DFT results

DFT (r2SCAN) run on LaScNi17 [R3m, rhombohedral] finished: magnetic moment = 0.47 μB/atom
DFT (r2SCAN) run on chalcopyrite lithium aluminum telluride finished: band gap E_g neglecting spin-orbit coupling (r2SCAN) = 2.73 eV
DFT (r2SCAN) run on Tl3AsO4 [P63] finished: E(VB) − E(VB−1) = 0.02 eV
r2SCAN + spin-orbit coupling run on Ag5BiF8 [I-4, tetragonal] finished: valence-band spin splitting = 13 meV, spin-orbit-induced spin splitting in the conduction band = 0.00 meV
DFT (r2SCAN) run on Ca2Rh2GaSn3 [Cm] finished: mean Bader atomic volume of calcium = 14.0 Å3, mean Bader atomic volume of rhodium = 23.2 Å3, mean Bader atomic volume of gallium = 19.6 Å3, mean Bader atomic volume of tin = 25.7 Å3
DFT (r2SCAN) run on Ca3IrCu [Pmmn, orthorhombic], 193Ir Mössbauer spectrum finished: δ(Ir) relative to metallic Ir = 2.06 mm/s
r2SCAN+rVV10 run on AgSnGeTe3 [P2_1/m, monoclinic] finished: magnitude of the Ge quadrupole coupling constant = 4.44 MHz, max. NQR freq. (Ge) = 0.693 MHz
r2SCAN+rVV10 run on CsCuNpTe3 [Cmcm, orthorhombic] finished: minimum copper–tellurium bond distance d_min = 2.61 Å, minimum neptunium–tellurium bond distance d_min = 3.01 Å, minimum cesium–tellurium bond distance d_min = 3.78 Å